Se5Te (space group C2) | HSE06@PBE | theoretical band gap 0.63 eV
LuAgV4O12 (space group P-1) | DFT-PBEsol | longest O bond length in the first coordination shell 2.022 Å